Computed values

| Formula | Space group | Case | Theory | Remark | Result |
|---|---|---|---|---|---|
| CH3C(O)2CHC(C)O(ads) on Ru(10-11) | - | - | rev-vdW-DF2 | - | shortest C–Ru bond length between adsorbate and surface 2.07 angstrom; shortest O–Ru bond length between adsorbate and surface 2.05 angstrom; longest intra-adsorbate C-C bond length 1.53 angstrom; longest C-O bond length in the adsorbate 1.45 angstrom |
| CCO adsorbed on Rh(111) | - | - | r²SCAN+rVV10//rev-vdW-DF2 | the same calculation in rev-vdW-DF2 missed its lab check; the slab's lower magnetic state isn't used | E_f [CH4(g)/H2O(g)/H2(g) reference] 3.14 eV |
| β-Si3N4 | - | point defect O_i, charge -1, spin 1/2, about Cs symmetry, nucleus: N with 3 Si at 1.73 to 1.74 Å, 2.94 Å from the atom with the most spin, mean of 2 alike | r²SCAN on HSE06 geometries | this charge is never the stable one | ¹⁴N NQCC -2.49 MHz; spin density integrated over the atom's Voronoi cell 0.000 electrons |
| the reaction CoH(PF3)* → Co(PF3)* + H* on Co/Si-terminated CoSi(100) | - | - | optB88-vdW//rev-vdW-DF2 | this method puts whole depositions too far uphill | surface reaction energy ΔE, each adsorbate in its own cell 0.44 eV |
| first intermediate in the aqueous cleavage of the Si-O bond of Si(OH)-O at a corner of the prism Si6O9, on the edge between its two triangles, whose other corners bear H (a cluster model of SiO2) by water (helped by H3PO4) | - | 3 further explicit waters, etchant at 1 mol/L, associative path; at this point: adduct | ωB97M-V/SMD//B3LYP-D4 | - | Si-O Wiberg bond order (bond to the leaving group) 0.66; IAO partial charge of the central Si 1.87 e; IAO charge on the leaving O -1.00 e |
| hydrogen interstitial near the heterointerface of an amorphous Al2O3 film on amorphous InGa3Zn2O8 | - | host a-Al2O3, depth from interface 2: 2.4 Å, bonded neighbors: 1 O at q = +1, 2 Al at q = -1, Fermi level: VBM of a-InGa3Zn2O8, reservoir: H2 molecules | HSE | one site in one model; not checked against measurements | formation energy, charge state +1 -3.49 eV; formation energy, charge state 0 2.34 eV; formation energy, charge state -1 4.66 eV |
| α-GaN | - | point defect Fe_i, charge +3, spin 5/2, about C3v symmetry, nucleus: Ga with 4 N at 1.88 to 2.06 Å and 1 Fe at 2.54 Å, 2.54 Å from the atom with the most spin, mean of 3 alike | DD-PBE0 on HSE06 geometries | the sign means little, as η is near 1 | e²qQ/h for ⁶⁹Ga -43.1 MHz |
| dissociation of adsorbed CH into adsorbed C and H atoms on the Al/Sc-terminated Al3Sc(111) surface | - | - | optB88-vdW//rev-vdW-DF2 | not checked against measurements; an adsorbed atom has sunk below the surface | surface reaction energy ΔE, each adsorbate in its own cell -0.40 eV |
| BaAl2Si2 | Pnma | r2SCAN structure, axes b < a < c | r²SCAN+SOC | its Fermi surface is small, so slight doping could change this greatly | G/A (ballistic) across (111) 0.0505 ×10¹⁵ S/m² |
| gaseous Hf(O)H | - | name: hydridooxohafnium | ωB97M-V without VV10//ωB97X-D3(BJ) | not checked against measurements | mean static electronic polarizability ⟨α⟩ 11.3 Å³ |
| O-deficient t-Hf0.25Zr0.75O2 (P42/nmc) with 6.25% of O sites vacant and uncompensated | - | fully relaxed, single Zr24Hf8O60 SQS | GGA-PBEsol | the same calculation in r2SCAN+rVV10 missed its lab check | energy relative to the polar orthorhombic Pca2_1 phase 27.3 meV per formula unit |
| hydroxylated α-Al2O3(0001), with 15.3 bridging OH per nm² | - | C atom (in C12H30HfN3; bonded to 2 H, N and C; one of 6 alike) of the adsorbed product of the step O-H* + Hf(NEt2)4 → O-Hf(NEt2)3* + HNEt2, coverage 0.73 per nm² | r²SCAN+rVV10 | the product may have lower forms | min. C-H bond distance 1.09 angstrom; largest bonded C–H distance 1.10 angstrom; C–N bond length 1.47 angstrom; C–C bond length 1.53 angstrom; z coordinate relative to the highest non-hydrogen atom of the slab without adsorbate 4.5 angstrom |